rhombohedral LaZn$_{3}$Sb$_{3}$ (space group R-3); HSEsol; volume 26.5 Å³ per atom